First-principles data

Q: What does PBE+D3(BJ) give for trigonal Sn4S7Te [P3m1, No. 156] (+1.5% biaxial strain in the (0001) plane)?
A: The D(E) averaged from about 0.4 eV below to about 0.4 eV above EF is 0.151 states/eV per atom, the E_strain is 4.032 meV/atom and the ⟨σ∥⟩ (tension positive) is 1.909 GPa.

Q: What does r2SCAN give for HgZnSTe [P-4m2] (remark: doubtful: the gap is so narrow that the bands may be inverted)?
A: The electron band mass is 0.05 m₀.